Crystal	Space group	Case	expt.	Method	Remark	Result
Na2PdH4	I4/mmm, #139	holes	-	HSE06 + SOC	-	S at carrier concentration 1e+18 cm⁻³ and T = 900 K 833 μV/K; S at carrier concentration 1e+19 cm⁻³ and T = 900 K 634 μV/K; S at carrier concentration 1e+20 cm⁻³ and T = 900 K 436 μV/K; S at carrier concentration 1e+21 cm⁻³ and T = 900 K 242 μV/K
laurite (ruthenium(IV) sulfide)	-	geometry: r2SCAN	smallest direct gap 1.85 eV	G₀W₀@PBE	-	calculated minimum direct band gap 1.34 eV
NiPt2Au	P4/mmm, #123	-	-	r2SCAN meta-GGA	-	electric field gradient (EFG) V_zz at gold nuclei 0.05 ×10²¹ V/m²; electric field gradient asymmetry η at the gold nucleus 0.00; magnitude of the Au quadrupole coupling constant 0.611 MHz; highest zero-field quadrupole resonance frequency of the Au nuclei 0.305 MHz
VFeCo4Ga2	R-3m, #166	-	-	r2SCAN + SOC	-	magnetic anisotropy constant K -0.44 MJ/m³; MCA energy -0.051 meV per magnetic atom
Ca11Al14O32	C2	-	-	r2SCAN meta-GGA	-	NLO coefficient d_powder 0.23 pm/V; d_max for E(2ω) ∥ E(ω) 0.38 pm/V
triboron silicide	Imma, #74	P at the Si position, on the 8i (0.23, 0.25, 0.56) site	-	HSE06 hybrid DFT	-	(+1/0) charge transition level above the VBM 1.53 eV; (+1/0) charge transition level below the CBM 0.65 eV
LiSr3AuO6	R-3c, #167	-	-	r2SCAN meta-GGA	-	electric field gradient (EFG) V_zz at gold nuclei -1.32 ×10²¹ V/m²; electric field gradient asymmetry η at the gold nucleus 0.00; magnitude of the Au quadrupole coupling constant 17.4 MHz; highest zero-field quadrupole resonance frequency of the Au nuclei 8.71 MHz
LiSi2N3	Cmc21, #36	-	-	r2SCAN meta-GGA	signs depend on the cell's orientation	second-harmonic generation coefficient d32 0.63 pm/V; second-harmonic generation coefficient d33 -0.42 pm/V
Y7Au2Se2	Imm2, #44	197Au nuclear gamma resonance (NGR) spectrum	-	r2SCAN meta-GGA	-	ΔE_Q(Au) 2.08 mm/s; electric field gradient (EFG) V_zz at gold nuclei 18.3 ×10²¹ V/m²; electric field gradient asymmetry η at the gold nucleus 0.67
La3Pd2Au	R-3c, #167	-	-	r2SCAN meta-GGA	-	electric field gradient (EFG) V_zz at gold nuclei -23.1 ×10²¹ V/m²; electric field gradient asymmetry η at the gold nucleus 0.00; magnitude of the Au quadrupole coupling constant 305 MHz; highest zero-field quadrupole resonance frequency of the Au nuclei 152 MHz
Sm3SbO3	C2/m, #12	-	-	r2SCAN meta-GGA	-	e⁻ polaron eff. mass 2.2 m0
Li2ScIrO6	P21/c	-	-	r2SCAN meta-GGA	-	density of states at the Fermi level with spin-orbit coupling 0.25 per eV per atom
chalcopyrite copper aluminium disulphide	-	Mn at the Cu position, at the allowed chemical potentials that minimize its formation energy	-	r2SCAN with HSE06 band edges	-	defect formation energy at mid-gap 0.70 eV
SrIrGeSi2	I4mm, #107	-	-	r2SCAN meta-GGA	-	electric field gradient (EFG) V_zz at iridium nuclei -1.76 ×10²¹ V/m²; electric field gradient asymmetry η at the iridium nucleus 0.00
Pd6Au2Si	Amm2	-	-	r2SCAN meta-GGA	-	electric field gradient (EFG) V_zz at gold nuclei -4.98 ×10²¹ V/m²; electric field gradient asymmetry η at the gold nucleus 0.14; magnitude of the Au quadrupole coupling constant 65.9 MHz; highest zero-field quadrupole resonance frequency of the Au nuclei 33.0 MHz; electric field gradient asymmetry η at the silicon nucleus 0.09
RhPd3	I4/mmm, #139	-	-	r2SCAN + SOC	-	m_orb(Rh) for M ∥ c 0.115 μB; μ_orb of Rh (spins ∥ a) 0.110 μB
Sc6RhAu5	Cmmm	-	-	r2SCAN meta-GGA	-	C66 26.8 GPa
Pd3Au	I4/mmm, #139	197Au nuclear gamma resonance (NGR) spectrum	-	r2SCAN meta-GGA	-	ΔE_Q(Au) 0.14 mm/s; electric field gradient (EFG) V_zz at gold nuclei 1.30 ×10²¹ V/m²; electric field gradient asymmetry η at the gold nucleus 0.00
Cs3Ag2ScF9	P-3m1, #164	-	-	r2SCAN meta-GGA	-	spin-wave stiffness coefficient 308 meV Å²; magnetic exchange stiffness (A_ex) 0.46 pJ/m
Ta3Fe gate on SiO2	-	-	-	r2SCAN meta-GGA	a learned potential made the glass	rigid work of separation 2.396 J/m2
Ge/Si0.5625Ge0.3125Sn0.125 on Ge(001)	-	-	-	HSE06 + SOC	the electron barrier from the first layer into the second missed its lab check	ΔE_c (Si0.5625Ge0.3125Sn0.125 relative to Ge) -0.162 eV
FeNi6Sn	P-6m2	-	-	r2SCAN + SOC	-	magnetic anisotropy constant K 1.07 MJ/m³; MCA energy 0.090 meV per magnetic atom; anisotropy field B_a 3.5 T; magnetic hardness parameter κ 1.52; BH_max limit 117 kJ/m³
HfZrMnCo	P4mm	-	-	r2SCAN + SOC	-	m_orb(Hf) for M ∥ c -0.037 μB; m_orb(Zr) for M ∥ c -0.017 μB; μ_orb of Hf (spins ∥ a) -0.023 μB; μ_orb of Zr (spins ∥ a) -0.015 μB
Ca5In2Sb	I4/mcm	-	-	r2SCAN meta-GGA	-	Sb 5p orbital occupancy per atom 4.8; normalized first moment of the occupied Sb 5p projected density of states about E_F -2.28 eV